Calculated properties

1. AuMn (space group #123): DFT-r2SCAN mass density 12.72 g cm⁻³, energy above the lowest-energy combination of other phases -12 meV/atom, cohesive energy 3.67 eV atom⁻¹, DOS at the Fermi level 0.34 per eV per atom
2. Ag₅Cd₅Mg₂ (space group #12), neutral magnesium-site vacancy (VMg), Mg-rich chemical potentials: DFT-r2SCAN defect formation energy 0.99 eV
3. Pd₉Ta₂Zr (space group #139): DFT-r2SCAN net magnetic moment μ 0.00 μB/atom
4. TiSn2O6 (space group P42/mnm), put: acceptor, on: cation, density: saturated, kelvin: 300, level: hse06: the equilibrium of acceptors and holes (r2SCAN, with HSE06's dopant levels and band edges) log₁₀(p/cm⁻³) at 300 K 5.2, log10 of the dissolved p-type dopant concentration in atoms/cm³ 17.8, Fermi level position above the valence band edge at 300 K 0.87 eV
5. Ag₈FeGe₄Hg₃O₁₆ (space group #44): DFT-r2SCAN (remark: the magnetic order is undecided) net magnetic moment μ 0.14 μB/atom
6. F₆HfK₂ (space group #225): DFT-r2SCAN mass density 4.02 g cm⁻³, energy above the lowest-energy combination of other phases 94 meV/atom, cohesive energy 5.11 eV atom⁻¹ [observed: F6HfK2 (C2/c): density = 4.76 g/cm³]
7. La2O2(O2) (space group C2/m): derived from the study of a defect (r2SCAN, against HSE06's band edges), and from the study of self-trapping (r2SCAN, with the carrier's self-interaction removed) energy cost of replacing a hole with a proton -0.42 eV
8. Be8Cd8Si16BiAs31 (space group P1): r2SCANh volume 21.5 Å3/atom
9. cotunnite-type BaF₂: r2SCAN+rVV10 elongation of the Wulff shape 1.007, equilibrium morphology flatness 1.02, dominant facet family's share of the equilibrium crystal shape (ECS) area 30 %, mean surface energy of the equilibrium morphology 0.62 J m-2, 5 nm particle formation energy -4.131 eV atom⁻¹, equilibrium morphology sphericity 0.94 [observed: BaF2 (phase not stated): surface energy = 0.28 J/m² (78 K)]
10. O₄SnTi (space group #65): DFT-r2SCAN surface oxygen vacancy formation energy 2.62 eV
11. Al₁₀LaPd₂ (space group #69), interstitial fluorine (Fᵢ): MS2 E_b of one added F atom 2.99 eV, V(host + one F atom) − V(host) 8.8 Å3, change in total magnetization of the cell upon insertion of one F atom 0.00 μ_B
12. LiNiO₄P (space group #62): r2SCAN+rVV10 net magnetic moment μ 0.00 μB/atom
13. Br₃Hg₂Te (space group #14): r2SCAN+D4 net magnetic moment μ 0.00 μB/atom
14. Al₃Pd₄ (space group #148): DFT-r2SCAN formation enthalpy -0.83 eV atom⁻¹
15. S₁₉Tm₁₀ (space group #86): r2SCAN+rVV10 formation enthalpy -2.10 eV atom⁻¹
16. Cu₄Li₃ (space group #146): DFT-r2SCAN net magnetic moment μ 0.00 μB/atom